First-principles data

We ran r2SCAN+rVV10 on a 2-atom Pd cluster on the bare (001) surface of tetragonal, β-Mo2N-type W2N (best structure from the search, no reaction with the substrate) (remark: this method missed its lab check; rests on an intact structure that is metastable against reacting with the surface; the slab's magnetism may be an artefact; the flat form may be barely stable, or a saddle; the surface is metastable, as it has a lower form) and found that its cluster binding energy per atom vs. separated adatoms on the surface (positive = bound) is -0.59 eV, its energy to remove one atom from the cluster as an isolated adatom is -1.18 eV and its average energy per atom needed to remove all atoms of the cluster from the surface to vacuum as free atoms is 4.22 eV.

We ran ωB97M-V/C-PCM//B3LYP-D4 on the reaction of Si(CH3)3(OSi(OH)3) with NH3 in water to form Si(CH3)3(NH2) and Si(OH)4 (1 M undissociated species in pure water, implicit solvent only) (remark: checked against only a few measurements) and found that its reaction free energy at 25 °C is 61.6 kJ/mol.

We ran PBEsol + Landauer transport on the 83° (1 0 -1)/(-3 3 -2) asymmetric grain boundary in C11b WSi2 (remark: the same calculation in r2SCAN missed its lab check on pure metals' clean boundaries; sensitive to the cell, as the crystal has few channels) and found that its RA is 29.0 fΩ m², its mean probability of electron backscattering into the (1 0 -1) grain for incidence from that grain is 82.1 %, its mean probability of electron backscattering into the (-3 3 -2) grain for incidence from that grain is 80.6 % and its areal Landauer conductance is 0.02801 ×10¹⁵ S/m².

When a H interstitial in Al1 C1 Ta2 [P6_3/mmc] (H2 partial pressure of 1 bar, provided no compound precipitates) is calculated with RPBE on rescaled r2SCAN geometries (remark: not checked against measurements), the log10 of the equilibrium concentration of dissolved H in atoms per host atom at 100 °C is -10.6, the log10 of the equilibrium concentration of dissolved H in atoms per host atom at 400 °C is -7.5 and the log10 of the equilibrium concentration of dissolved H in atoms per host atom at 800 °C is -5.9.

When the gas-phase ligand exchange RuCp2 + AlCl3 → RuCpCl + AlCpCl2 is calculated with transition-state theory with Eckart tunneling on ωB97M-V//ωB97X-D3(BJ) (remark: not checked against measurements; in ωB97M-V at 300 °C it's limited by the products' separation, so only an upper bound), the decadic logarithm of the fraction of reactive collisions in the infinite-pressure limit at 100 °C is -30.7, the decadic logarithm of the fraction of reactive collisions in the infinite-pressure limit at 200 °C is -23.5, the decadic logarithm of the fraction of reactive collisions in the infinite-pressure limit at 300 °C is -18.8 and the decadic logarithm of the fraction of reactive collisions in the infinite-pressure limit at 400 °C is -15.5.

We ran rev-vdW-DF2 on the band of the O-H stretch of hydrogen-bonded OH bonded to Si (one mode per cell) at the reacting site after the step O-H* + Hf(NEtMe)4 → O-Hf(NEtMe)3* + HNEtMe on Si(100)-(2×1), with one OH and one H on each dimer, and every OH on the same side of the row (1.2 nm² cell) (remark: the product may have lower forms) and found that its harmonic frequency is 2968 1/cm.

We ran transition-state theory on r2SCAN+rVV10 on the reaction Mo(CO)6 → MoC6O6(NH2)* (in which the surface's Si-N bond parts, with what it took from the surface in brackets) at a full inhibitor layer of butanal (bound by butanal → C4H8O*; 0.9 per nm²) on amorphous Si3N4 with 4.3 NH2 and 4.3 NH per nm² (1.16 nm² cell, gas at 10 Pa) (remark: not checked against measurements; from a constrained structure, not a true saddle; its edge-sharing tetrahedra may be unusually reactive; one patch of a glass that a learned potential made; the slab has a lower form; with estimated vibrations) and found that its log10 of the pre-exponential factor for the reaction from the adsorbed state in s⁻¹ at 250 °C is 12.2 and its common logarithm of the forward reaction rate coefficient (per second, from the adsorbed state) at 250 °C is -1.7.

When an O vacancy with added 2 H near the interface of orthorhombic Hf0.5Zr0.5O2(100) on amorphous SiO2 (0.3 Å into the orthorhombic Hf0.5Zr0.5O2 from interface 1) is calculated with HISS (remark: one site in one model; the passivant doesn't stay bonded at the defect; the same calculation in HSE06 missed its lab check), the trap level E_t(+4/+2) referenced to E_V of orthorhombic Hf0.5Zr0.5O2 is 3.41 eV.

We ran DFT-r2SCAN on O bound to the N vacancy in N1 Ta1 [P-6m2] (6 Ta and 8 N around the oxygen atom) (remark: rough, from a coarse k-mesh) and found that its relaxation volume is 0.3 Å^3.

When an O atom (neighbours Ga at 1.87 Å (which has 5 O), Zn at 1.97 Å (4 O), In at 2.11 Å (6 O); 3.07 Å from the defect) at an O vacancy (charge 0; the missing O was bonded to 1 In, 1 Ga and 1 Zn; nearest metals In at 1.4 Å, Zn at 1.9 Å, Zn at 2.7 Å, Ga at 3.1 Å and In at 3.4 Å) in In-Ga-Zn oxide (amorphous, 4:2:3 metal atomic ratio) is calculated with r2SCAN ΔSCF (remark: not checked against measurements; a learned potential made the glass), the O 1s core-level binding energy shift relative to the O average in the defect-free film is -0.91 eV.

When Al on Si's site in B20 CoSi [P213] is calculated with DFT-PBEsol (remark: not checked against measurements), the relaxation volume is 2.2 Å^3, the slope of the defect formation energy versus biaxial strain in the (001) plane (tensile positive) is -40 meV/% and the strain derivative of the defect formation energy under uniaxial tension along [100] is -15 meV/%.

We ran rev-vdW-DF2 on the band of the symmetric Hf-Cl stretch of Cl bonded to Hf (one mode per cell) at the reacting site after the step O-H* + HfCl4 → O-HfCl3* + HCl on dried a-SiO2 with strained, exposed Si and 1.4 × 10¹⁴ free OH groups per cm² (1.5 nm² supercell) (remark: such values missed their lab check in r2SCAN+rVV10; one small patch, and a learned potential made the glass; the product may have lower forms) and found that its harmonic frequency is 369 1/cm.